Zn5Ga2S8 (I-4m2) by PBEsol → ΘD (elastic) 349.1 K
Ta2VB4 (Immm) by HSE06 → ΘD (elastic) 696.1 K
Sc2TiSnO7 (Cm) by PBEsol → ΘD (elastic) 456.4 K
SrSc2Te4 (P2/m) by SevenNet-0 (machine-learned potential) → ΘD (elastic) 177.7 K
ordered AuIn0.5Al0.5SSe (P1) by HISS → ΘD (elastic) 174.5 K
Cu3VS2Te2 (Cmm2) by r2SCAN → ΘD (elastic) 255.5 K
Ga2Al3P3Sb2 (Imm2) by PET-OMAD-S (machine-learned potential) → ΘD (elastic) 351.6 K
Al2S3 (dialuminum trisulfide) (Imm2) by r2SCAN → ΘD (elastic) 385.7 K
Fe8Co3Ni (C2/m) by MEAM (force field) → ΘD (elastic) 446.0 K
Cu2CdGeS2Se2 (Fmm2) by CAM-B3LYP → ΘD (elastic) 290.1 K
Sr3Ca3SiS8 (R-3m) by PBEsol → ΘD (elastic) 383.1 K
Ca2MgNBi (P4/mmm) by r2SCAN → ΘD (elastic) 384.1 K
K4NiSb2S8 (P-1) by PBEsol → ΘD (elastic) 160.1 K
Y4CS2 (Cmmm) by PBEsol → ΘD (elastic) 400.8 K
Cs2Li2SeTe (P4mm) by PBEsol → ΘD (elastic) 169.0 K
Ga3AlBAs5 (Imm2) by PET-MAD-S 1.6 (machine-learned potential) → ΘD (elastic) 382.1 K
Ba4HfGe3O12 (P4/mmm) by r2SCAN → ΘD (elastic) 554.9 K
MgSc2Ti (P4/mmm) by PBEsol → ΘD (elastic) 395.0 K
MoPt (P4/mmm) by PBEsol → ΘD (elastic) 421.6 K
ordered AgGa0.5Al0.5S2 (I-4) by LDA → ΘD (elastic) 277.4 K
Hf3NbCN3 (Immm) by PBEsol → ΘD (elastic) 559.4 K
B2CSe (I-42d) by PBEsol → ΘD (elastic) 949.3 K
Hg2Zn3S3Te2 (Cm) by PET-OMat-S (machine-learned potential) → ΘD (elastic) 208.4 K
TaCuAl (Imma) by PBEsol → ΘD (elastic) 449.7 K
Mg3Zn4Se7 (R3m) by PBEsol → ΘD (elastic) 251.3 K
LaNi2B2 (C2/c) by PBEsol → ΘD (elastic) 382.0 K
Zr3Pt3Ge2C (I-4m2) by PBEsol → ΘD (elastic) 237.6 K
CsRb2SbF6 (R3) by PET-MAD-S 1.6 (machine-learned potential) → ΘD (elastic) 145.8 K
BaIrGe2 (R-3m) by LDA → ΘD (elastic) 233.6 K
Y3CuZrS7 (P63mc) by PBEsol → ΘD (elastic) 162.6 K
CsY2TlS4 (P-6m2) by PBEsol → ΘD (elastic) 257.0 K
Ba2PbSnSe3S (Pm) by optB88-vdW → ΘD (elastic) 206.8 K